A Zn atom (bonded to 4 O; 3.18 Å from the defect) at an O vacancy holding one H (charge +1; as H on metal; the missing O was bonded to 2 In, 1 Ga and 1 Zn; nearest metals In at 2.0 Å, Zn at 2.1 Å, Ga at 2.2 Å, In at 2.8 Å and Zn at 3.2 Å) in glassy InGaZnO4 was studied in HSE06 on r2SCAN geometries (remark: such values missed their lab check; a learned potential made the glass; the sign means little, as η is near 1), where its QCC C_Q for Zn-67 equals 22.0 MHz.